First-principles data

crystal & space group & method & result \\
\hline
GaIr$_2$Y$_2$ & Immm & r2SCAN & per-atom electron population of the occupied Ga(4p) states 2.3; occupied Ga 4p band center relative to the Fermi level -3.44 eV \\
Ca3(BO3)2 & R-3c & GW (G₀W₀@r2SCAN) & computed bandgap energy 7.9 eV \\
Ir$_2$Rh$_2$Fe & Immm & r2SCAN & elastic tensor component C$_{11}$ 513 GPa; elastic tensor component C$_{12}$ 197 GPa; elastic tensor component C$_{13}$ 134 GPa; elastic tensor component C$_{22}$ 424 GPa; elastic tensor component C$_{23}$ 222 GPa; elastic tensor component C$_{33}$ 511 GPa \\
Ni$_2$O$_3$H$_3$Cl & R$\bar{3}$m & r2SCAN+U & abs(C$_Q$) for H 0.301 MHz; frequency of the uppermost H NQR line 0.227 MHz; EFG V$_{zz}$ (Cl) 1.59 ×10²¹ V/m²; quadrupole asymmetry parameter for chlorine 0.00; abs(C$_Q$) for Cl 3.15 MHz; frequency of the uppermost Cl NQR line 1.57 MHz \\
AcTl$_2$CsBr$_6$ & R3 & r2SCAN+rVV10 & EFG V$_{zz}$ (Cs) 5.62 ×10²¹ V/m²; quadrupole asymmetry parameter for cesium 0.00; abs(C$_Q$) for Cs 0.466 MHz; frequency of the uppermost Cs NQR line 0.100 MHz; EFG V$_{zz}$ (Ac) 1.23 ×10²¹ V/m²; quadrupole asymmetry parameter for actinium 0.00 \\
Zn2(BO3)(OH) & P21 & r2SCAN & elastic tensor component C$_{11}$ 55.0 GPa; elastic tensor component C$_{12}$ 31.1 GPa; elastic tensor component C$_{13}$ 19.2 GPa; elastic tensor component C$_{22}$ 137 GPa; elastic tensor component C$_{23}$ 10.1 GPa; elastic tensor component C$_{33}$ 44.2 GPa \\
CoFeAs$_4$ & P2/m & r2SCAN & elastic tensor component C$_{46}$ 1.6 GPa \\
CeFe4B4 & P42/n & r2SCAN & ρλ along the worst axis 42.1 ×10⁻¹⁶ Ω m² \\
VRuSi & Ima2 & r2SCAN & shortest Ru–Si bond length 2.36 Å; shortest V–Si bond length 2.49 Å \\
Zn$_{17}$TiZr & R3m & r2SCAN & electronic density of states at the Fermi level N(E$_F$) 0.30 per eV per atom \\
Mg4Pd5Al & P4/mmm & r2SCAN & per-atom electron population of the occupied Pd(4d) states 9.6; occupied Pd 4d band center relative to the Fermi level -3.46 eV; per-atom electron population of the occupied Al(3p) states 2.3; occupied Al 3p band center relative to the Fermi level -3.97 eV \\
Cu$_9$YSi$_2$ & I4$_1$/amd & r2SCAN & ρλ along the worst axis 13.8 ×10⁻¹⁶ Ω m² \\
PdSrF$_4$ & I4/mcm & r2SCAN & dE_g/dP 3.9 meV/GPa; computed change in band gap per unit volumetric strain -0.28 eV; computed volume deformation potential of the minimum direct band gap -0.28 eV; K 72.8 GPa \\
CsCoZrSe3 & P21/m & r2SCAN+rVV10 & per-atom electron population of the occupied Cs(5p) states 6.0; occupied Cs 5p band centre relative to the VBM -9.23 eV; per-atom electron population of the occupied Co(3d) states 7.7; occupied Co 3d band centre relative to the VBM -2.18 eV; per-atom electron population of the occupied Zr(4d) states 2.8; per-atom electron population of the occupied Se(4p) states 4.8 \\
RbScPo2 & R-3m & r2SCAN+rVV10 & m$_h$ (∥ ab) 0.26 m_0; effective hole mass along the crystallographic c axis 2.4 m_0 \\
AuMn & P4/mmm & r2SCAN & DOS at the Fermi level (SOC included) 0.35 per eV per atom \\
Ir$_3$Mo$_2$V & Pmmm & r2SCAN & ε$_2$^inter(3 eV) 29; ε$_2$^inter(5 eV) 12 \\
NaBi3O2(AsO4)2 & P1 & r2SCAN & density-of-states mass of conduction electrons 0.70 m_0; effective density of states at the conduction band edge at 300 K 1.5e+19 per cm³; gap to the next-higher conduction band 0.59 eV; hole effective mass m$_p$* 1.9 m_0; m*$_{DOS}$,h 2.9 m_0; valence-band effective DOS at 300 K 1.2e+20 per cm³ \\
MnC6O6N2H6S2F6 & P-1 & HSE06 & computed direct gap E$_g$^dir 6.36 eV \\
BaPd5In2 & Immm & r2SCAN & abs(C$_Q$) for In 147 MHz; frequency of the uppermost In NQR line 24.2 MHz \\
YZrNi2 & Amm2 & r2SCAN & first-neighbor distance r(Ni–Ni) 2.60 Å; shortest Zr–Ni bond length 2.66 Å; shortest Y–Ni bond length 2.73 Å \\
YS$_2$H$_2$I & P2$_1$/m & r2SCAN+rVV10 & V/N 21 Å3/atom \\
Zn$_4$WHf & F$\bar{4}$3m & r2SCAN & plasma frequency ω$_p$ 2.70 eV; rms band velocity at the Fermi level 3.01 ×10⁵ m/s; product of resistivity and mean free path 22.0 ×10⁻¹⁶ Ω m² \\
FeIr3Ga2 & P4/mmm & r2SCAN & Fe magnetic moment 3.39 Bohr magnetons \\
VPbLiO$_5$ & C2/c & r2SCAN shifted to the HSE06 gap & direct-transition absorption onset at α = 1 × 10⁴ cm⁻¹ 3.37 eV; computed absorption onset energy minus bandgap 0.48 eV; direct-transition absorption onset at α = 10 × 10⁴ cm⁻¹ 3.99 eV; linear absorption coefficient (direct transitions, 589 nm) 0.00 per μm; maximum theoretical PV efficiency for a 0.5-micrometer-thick absorber (direct absorption only) 1.8 % \\
HgCaO$_2$ & R$\bar{3}$m & r2SCAN shifted to the HSE06 gap & direct-transition absorption onset at α = 1 × 10⁴ cm⁻¹ 4.44 eV; computed absorption onset energy minus bandgap 0.60 eV; direct-transition absorption onset at α = 10 × 10⁴ cm⁻¹ 4.59 eV; linear absorption coefficient (direct transitions, 589 nm) 0.00 per μm; maximum theoretical PV efficiency for a 0.5-micrometer-thick absorber (direct absorption only) 0.0 % \\
(NH4)2SrFe(CN)6·2H2O & C2/c & r2SCAN + SOC & spin-orbit-induced spin splitting in the valence band 0.00 meV; valence-band linear Rashba/Dresselhaus spin-splitting coefficient 0.00 eV Å; spin splitting of the conduction band 0.00 meV; CB spin-splitting coefficient α 0.00 eV Å \\
TiRb$_2$Sb$_2$Se$_6$ & C2/m & r2SCAN+rVV10 & m*$_h$,b 0.13 m_0; hole effective mass along a 0.23 m_0; hole effective mass perpendicular to the ab plane 6.0 m_0 \\
ordered Mg$_{0.5}$Zn$_{2.5}$Pt & Immm & r2SCAN & V/N 16 Å3/atom \\
C$_{25}$H$_{20}$Cl$_4$O$_8$S$_4$Si & I$\bar{4}$ & r2SCAN+rVV10 & per-atom electron population of the occupied H(1s) states 0.7; occupied H 1s band centre relative to the VBM -6.05 eV; per-atom electron population of the occupied Si(3p) states 1.8; occupied Si 3p band centre relative to the VBM -4.61 eV; per-atom electron population of the occupied C(2p) states 2.7; occupied C 2p band centre relative to the VBM -5.35 eV \\
NiAs-type PtSb & - & r2SCAN & colour parameter L* 86; CIELAB a* -1; color parameter b* 6; CIE 1976 a,b chroma 6 \\
SnTbGe & Cmcm & r2SCAN & Tb 5d partial density of states at the Fermi level per eV per Tb atom 0.51; Sn 5s partial density of states at the Fermi level per eV per Sn atom 0.034; Sn 5p partial density of states at the Fermi level per eV per Sn atom 0.39; Ge 4s partial density of states at the Fermi level per eV per Ge atom 0.020; Ge 4p partial density of states at the Fermi level per eV per Ge atom 0.21 \\